LAK predicts that trigonal Cr3Ta2C2N3 (P3m1) has an average DOS within approximately ±0.2 eV of the Fermi level of 0.240 states/eV per atom.
MS-PBEl gives orthorhombic Tl-Al-Sn compound Tl3AlSn4 (Cmmm) (remark: doubtful) an average DOS within approximately ±0.2 eV of the Fermi level of 0.388 states/eV per atom.
LDA predicts that rhombohedral MoSe2 (molybdenum selenide) (R-3m) has an average DOS within approximately ±0.2 eV of the Fermi level of 0.303 states/eV per atom.
MS0 gives orthorhombic Ir-Ru compound IrRu5 (Cmmm) an average DOS within approximately ±0.2 eV of the Fermi level of 0.945 states/eV per atom.